{"compound": "gaseous OsS3", "system": "name: osmium trisulfide", "method": "binary-encounter-Bethe (BEB) theory on G0W0 levels//ωB97X-D3(BJ)", "remark": "not checked against measurements", "total electron ionization (EI) cross-section maximum [Å²]": 17.0, "electron energy E_max at peak ionization cross section [eV]": 62}